Calculated properties

| Compound | Space group | Case | Method | Remark | Specific surface energy [J/m²] |
|---|---|---|---|---|---|
| Fe1 Ni1 (110) surface | No. 141 | 9.9 Å thick film | BEEF-vdW | doubtful: it includes the strain energy of another functional's geometry | 2.3 |
| Nb1 W2 (100) surface | No. 65 | 9.6 Å thick film | MS-PBEl | doubtful: it includes the strain energy of another functional's geometry | 3.8 |
| Mg1 Pb3 S4 (11$\bar{2}$0) surface | No. 166 | 4.0 Å thick film | DFT-HSE06 | - | 0.1 |
| Ni3 Rh2 (0001) surface | No. 166 | 10.3 Å thick film | DFT-HSE06 | doubtful: it includes the strain energy of another functional's geometry | 1.5 |
| O6 Ta1 Ti2 (11$\bar{2}$0) surface | No. 162 | 7.4 Å thick film | DFT-PBEsol | - | 1.2 |
| Ca1 Ni2 (10$\bar{1}$0) surface | No. 194 | 13.0 Å thick film | DFT-PBEsol | - | 1.2 |
| dibarium nitride (Ba$_2$N) | No. 166 | (10$\bar{1}$1) facet, 16.8 Å thick film | DFT-HSE06 | doubtful: it includes the strain energy of another functional's geometry | 0.2 |
| Al2 Cu5 Si1 (100) surface | No. 139 | 7.5 Å thick film | DFT (LDA) | doubtful: it includes the strain energy of another functional's geometry | 1.5 |